First-principles data

PbZrO3 (space group R-3c), electrons as charge carriers by HSE06 + spin-orbit coupling -> highest power factor over relaxation time (300 K) 11 ×10¹⁰ W/(m K² s), highest power factor over relaxation time (600 K) 32 ×10¹⁰ W/(m K² s), highest power factor over relaxation time (900 K) 55 ×10¹⁰ W/(m K² s)
Zn2Ge2As3P (space group C2), p-type carriers by r2SCAN + spin-orbit coupling (remark: The undoped crystal's own electrons and holes change the coefficient by 10 μV/K or more up to 10¹⁸ per cm³ at 900 K, and the second set's often at heavier doping and lower temperature too. Those values hang on the gap, and on giving electrons and holes the same relaxation time. r2SCAN usually makes a gap too narrow. HSE06 gives these bands a gap of 1.30 eV) -> highest power factor over relaxation time (with a coefficient of at least 100 microvolt per K, 300 K) 7.5 ×10¹⁰ W/(m K² s), highest power factor over relaxation time (with a coefficient of at least 100 microvolt per K, 600 K) 32 ×10¹⁰ W/(m K² s)
BaBi4O6Br2 (space group I4/mmm), electrons as charge carriers by HSE06 + spin-orbit coupling -> highest power factor over relaxation time (with a coefficient of at least 100 microvolt per K, 600 K) 6.6 ×10¹⁰ W/(m K² s), highest power factor over relaxation time (with a coefficient of at least 100 microvolt per K, 900 K) 11 ×10¹⁰ W/(m K² s)
MgBe2N2 (space group P-3m1), p-type carriers by HSE06 + spin-orbit coupling -> highest power factor over relaxation time (300 K) 11 ×10¹⁰ W/(m K² s), highest power factor over relaxation time (600 K) 33 ×10¹⁰ W/(m K² s), highest power factor over relaxation time (900 K) 61 ×10¹⁰ W/(m K² s)
BaPtTeO6 (space group P312), electrons by HSE06 + spin-orbit coupling -> highest power factor over relaxation time (300 K) 10 ×10¹⁰ W/(m K² s), highest power factor over relaxation time (600 K) 24 ×10¹⁰ W/(m K² s), highest power factor over relaxation time (900 K) 31 ×10¹⁰ W/(m K² s)
MgZr(SO4)3 (space group R3c), electrons by r2SCAN + spin-orbit coupling (remark: The electrons are so heavy that they may hop rather than move in bands, which the calculation assumes) -> highest power factor over relaxation time (300 K) 7.1 ×10¹⁰ W/(m K² s), highest power factor over relaxation time (600 K) 6.0 ×10¹⁰ W/(m K² s), highest power factor over relaxation time (900 K) 5.2 ×10¹⁰ W/(m K² s)
Ba3SrSn2O6 (space group P-3m1), electrons as charge carriers by HSE06 + spin-orbit coupling -> highest power factor over relaxation time (300 K) 9.2 ×10¹⁰ W/(m K² s), highest power factor over relaxation time (600 K) 31 ×10¹⁰ W/(m K² s), highest power factor over relaxation time (900 K) 51 ×10¹⁰ W/(m K² s)
ordered Ga0.875Al0.125As (space group F-43m), p-type carriers by HSE06 + spin-orbit coupling -> highest power factor over relaxation time (300 K) 8.7 ×10¹⁰ W/(m K² s), highest power factor over relaxation time (600 K) 32 ×10¹⁰ W/(m K² s), highest power factor over relaxation time (900 K) 59 ×10¹⁰ W/(m K² s)
La2TeS2 (space group P-3m1), electrons as charge carriers by HSE06 + spin-orbit coupling -> highest power factor over relaxation time (300 K) 6.1 ×10¹⁰ W/(m K² s), highest power factor over relaxation time (600 K) 17 ×10¹⁰ W/(m K² s), highest power factor over relaxation time (900 K) 32 ×10¹⁰ W/(m K² s)
CuAlGeS4 (space group I-4), p-type carriers by r2SCAN + spin-orbit coupling -> highest power factor over relaxation time (300 K) 36 ×10¹⁰ W/(m K² s), highest power factor over relaxation time (600 K) 38 ×10¹⁰ W/(m K² s), highest power factor over relaxation time (900 K) 37 ×10¹⁰ W/(m K² s)
Ca2Bi2O2S3 (space group C2/m), electrons as charge carriers by r2SCAN + spin-orbit coupling -> highest power factor over relaxation time (300 K) 19 ×10¹⁰ W/(m K² s), highest power factor over relaxation time (600 K) 29 ×10¹⁰ W/(m K² s), highest power factor over relaxation time (900 K) 36 ×10¹⁰ W/(m K² s)
Al2CTe (space group I-42d), electrons as charge carriers by r2SCAN + spin-orbit coupling (remark: The undoped crystal's own electrons and holes change the coefficient by 10 μV/K or more up to 10¹⁸ per cm³ at 900 K, and the second set's often at heavier doping and lower temperature too. Those values hang on the gap, and on giving electrons and holes the same relaxation time. r2SCAN usually makes a gap too narrow. HSE06 gives these bands a gap of 1.26 eV) -> highest power factor over relaxation time (300 K) 2.4 ×10¹⁰ W/(m K² s), highest power factor over relaxation time (600 K) 9.6 ×10¹⁰ W/(m K² s), highest power factor over relaxation time (900 K) 21 ×10¹⁰ W/(m K² s)